Simulation summary

HN(CH3)2 on the (321) surface of molybdenum | detailed balance with unit sticking on optB88-vdW//rev-vdW-DF2 (remark: the same calculation in rev-vdW-DF2 missed its lab check on binding energies) | log10 of the desorption rate constant in s⁻¹ (200 °C): 1.7 | log10 of the desorption rate constant in s⁻¹ (300 °C): 4.2 | log10 of the desorption rate constant in s⁻¹ (400 °C): 6.0
PH3 adsorbed on Mo/Si-terminated tetragonal MoSi2(110) | detailed balance with unit sticking on RPBE//rev-vdW-DF2 (remark: the same calculation in rev-vdW-DF2 missed its lab check on binding energies) | log10 of the desorption rate constant in s⁻¹ (200 °C): 5.7 | log10 of the desorption rate constant in s⁻¹ (300 °C): 7.4 | log10 of the desorption rate constant in s⁻¹ (400 °C): 8.5
cyclic adsorbate cyclo[CH(CH2CH3)CH2CH2CH2CH2CH2] on a Ru(10-11) slab | detailed balance with unit sticking on r²SCAN+rVV10//rev-vdW-DF2 (remark: the same calculation in rev-vdW-DF2 missed its lab check on binding energies) | log10 of the desorption rate constant in s⁻¹ (200 °C): 3.8 | log10 of the desorption rate constant in s⁻¹ (300 °C): 6.0 | log10 of the desorption rate constant in s⁻¹ (400 °C): 7.6